Computed values

Sc₂HfGa, (110) thin film, slab thickness of about 9 Å, surface indexed in the ordered cell / GGA-PBEsol / work function: 3.72 eV